First-principles data

Compound, System, Theory, Remark, Nuclear quadrupole coupling constant C_Q of ¹⁷O [MHz]
amorphous InGaZnO4 of low density (5.24 g/cm³), "O atom (bonded to 2 In, 1 Ga and 1 Zn at 1.89 to 2.50 Å), defect-free, quenched sample 8", r2SCAN with semicore states, such values missed their lab check; a learned potential made the glass, 2.66